Calculated properties

Within rev-vdW-DF2, TaNb2WSe8 (No. 187) is found to have a volume of 22 Å³ per atom.

Si2CO6 (No. 5) was studied in PBEsol, where its volume equals 10 Å³ per atom.